Calculated properties

At the PBEsol+U+SOC level, VGdO₃ [Pm3̄m] (in the unit cell of PrVO₃) shows a calculated band gap of 0.00 eV.